Li8SrMgB4O12 (P2/m) by PBE -> hole mass (harmonic mean over directions) 5.935 m_e
Li2TaSbO6 (R3) by LDA -> hole mass (harmonic mean over directions) 2.011 m_e
HfZrTiO6 (P3m1) by PBEsol -> hole mass (harmonic mean over directions) 0.703 m_e
BaSnHf2O6 (Amm2) by PBE (remark: doubtful) -> hole mass (harmonic mean over directions) 3.181 m_e
MgVAsO6 (Cm) by GLLB-SC (remark: doubtful) -> hole mass (harmonic mean over directions) 4.396 m_e
Na3OCl (Pm-3m), +2% equibiaxial strain in (111), other strain components zero by LDA -> hole mass (harmonic mean over directions) 1.643 m_e, energy relative to the unstrained cell 3.728 meV/atom, mean in-plane stress, positive in tension 1.693 GPa
ordered Hg0.25Zn0.75S (P3m1), +1.5% equibiaxial strain in (0001), other strain components zero by PW91 -> hole mass (harmonic mean over directions) 0.379 m_e
CaZnO2 (Cm) by BLYP -> hole mass (harmonic mean over directions) 1.071 m_e